First-principles data

SevenNet-l3i5 (machine-learned potential) predicts that SiGe$_{3}$C (#44) has a volume of 17.9 Å³ per atom.

r2SCAN meta-GGA gives ZnCoGe (#38) a formation energy of -0.02 eV per atom.

PET-OMat-S (machine-learned potential) gives CdMg$_{3}$Ca$_{4}$ (#229) a bulk modulus of 25 GPa.

SOGGA predicts that AgPdRhHf (#47) has a density of states within about 0.4 eV of the Fermi level of 0.283 states/eV per atom.

r2SCAN meta-GGA gives RuPSe (#14) a formation energy of -0.54 eV per atom.

HSE06 hybrid DFT gives Li1 Se2 Sm1 (#166) a magnetic moment of 1.25 μB per atom.

DFT (PBEsol) predicts that InAgAu$_{4}$ (#65) has a formation energy of -0.09 eV per atom.

r2SCAN meta-GGA predicts that ZnCdY$_{2}$ (#51) has a theoretical band gap of 0.00 eV.